## trigonal RhAgCs2Cl6 (space group P-3m1, No. 164)
r²SCAN+D3(BJ)+SOC results
energy of formation: -1.5 eV per atom

## monoclinic AlNaSe2 (space group C2, No. 5), +1.2% [010] uniaxial strain
GGA-PBEsol results
energy relative to the unstrained cell: 0.304 meV/atom
uniaxial stress, positive in tension: 0.220 GPa

## rhombohedral In2RaH6 (space group R3m, No. 160)
N12 results
mean electron mass: 0.54 electron masses

## tetragonal ordered K0.25Rb0.75SrAs (space group I4mm, No. 107)
optPBE-vdW results
energy of formation: -0.9 eV per atom

## monoclinic SnCaKRbO4 (space group P2/m, No. 10)
GGA-PBEsol results
bulk modulus: 85 GPa

## Mg2AlNbO6 (space group Fm-3m)
r²SCAN results
remark: doubtful
hole mass (harmonic mean over directions): 1.387 m_e

## CaMgPt2Al (space group I-4m2)
mBEEF results
calculated band gap: 0.0 eV

## orthorhombic Ni5Mn (space group Cmmm, No. 65), shear strain of +3.38% between the [100] and [010] directions
r²SCAN+rVV10 results
net moment: 1.2 μB per atom